DFT results

Zr2Hg3 (I4/mmm), (001) surface, slab: large; RPBE (remark: relaxed again to a volume 9% larger than its try's); adsorption energy of H by RPBE 0.41 eV; adsorption energy of OH by RPBE 0.66 eV; adsorption energy of H less that of OH by RPBE -0.25 eV
rhombohedral Nd-Co-Al compound NdCo₂Al (No. 166), (0001) facet; RPBE; adsorption energy of H by RPBE -0.58 eV; adsorption energy of N by RPBE -1.55 eV; adsorption energy of H less that of N by RPBE 0.98 eV
RhCu12Ga3 (Pmm2); RPBE; adsorption energy of H by RPBE -0.28 eV; adsorption energy of CH3 by RPBE 1.06 eV; adsorption energy of H less that of CH3 by RPBE -1.34 eV
cubic Mg-Ni-Ag compound Mg₉NiAg₆ (No. 221), (110) facet; RPBE; adsorption energy of H by RPBE -0.37 eV